DFT results

crystal & symmetry & system & method & remark & calculated bandgap [eV] \\
\hline
tetragonal La$_3$Zn$_2$ & I4/mmm & - & r2SCAN+SOC & - & 0.00 \\
MnPt3Cu & Cmcm & (110) surface, 7.6 Å film & DFT-HSE06 & not the ground state & 0.00 \\
monoclinic Ba$_4$SrAu(110) slab & P2$_1$/m & 10.6 Å film & HISS & - & 0.00 \\
Sr3Pt4Ge2 & C2/m & (110) surface, 7.9 Å film & DFT-PBEsol & - & 0.00 \\
triclinic Cd$_3$Hg$_2$STe$_4$(010) slab & P1 & 9.0 Å film & DFT-HSE06 & - & 1.82 \\
rhombohedral Fe$_2$PtNi(11-20) slab & R-3m & 3.9 Å film & DFT-HSE06 & - & 0.00 \\
Mg5VO6 & C2/m & - & r2SCAN+D3(BJ)-ATM & - & 1.84 \\
trigonal PtCu$_2$(11-20) slab & P-3m1 & 4.0 Å film & EV93 & - & 0.00 \\
HfVGe & P4/nmm & (100) surface, 7.3 Å film & DFT-HSE06 & - & 0.00 \\
tetragonal Fe$_3$AlSi$_2$(110) slab & P4/mmm & 3.9 Å film & DFT-HSE06 & - & 0.00 \\
WCu$_4$Al$_3$ & - & slab cut parallel to the (110) plane, about 8 Å thick & DFT-HSE06 & - & 0.00 \\
tetragonal CaPtZnAl$_2$ & I4mm & - & DFT-r2SCAN & - & 0.00 \\
Rb2OsCl4Br2 & I4/mmm & (100) surface, 10.7 Å film & DFT (LDA) & - & 0.00 \\
rhombohedral In$_7$GaSe$_8$ & R3m & two-dimensional crystal, 1 layer & r2SCAN+rVV10 & - & 2.04 \\
TaCo2In & Fm-3m & (110) surface, 4.3 Å film & PBEsol+SOC & - & 0.00 \\
trigonal SrFeO$_6$I & P312 & - & r2SCAN+rVV10 & not the ground state & 1.26 \\
monoclinic Ge$_4$N$_4$SO & Cm & - & DD-RSH-CAM & - & 4.94 \\
Ni3Cu & C2/m & (010) surface, 7.4 Å film & HISS & - & 0.00 \\
tetragonal Y$_5$PdCu$_4$(101) slab & P4/mmm & 10.1 Å film & DFT-PBEsol & - & 0.00 \\
monoclinic NbSnSe$_4$ & C2/m & two-dimensional crystal, 2 layers & rev-vdW-DF2 & - & 0.00 \\
rhombohedral H$_6$SeSBr$_2$ & R3m & - & PBEsol+D3 & doubtful: it relaxed to a cell whose proportions differ from the given one's by over 8% & 4.33 \\
tetragonal CsRbBa$_2$AsSb & P4mm & - & GW (G₀W₀@HSE06) & - & 1.40 \\
trigonal CdZn$_3$Se$_2$Te$_2$ & P3m1 & - & DFT-r2SCAN & - & 0.43 \\
Sr2Ag4Te3S & Amm2 & - & DFT-PBEsol & doubtful: it relaxed to a cell whose proportions differ from the given one's by over 8% & 0.52 \\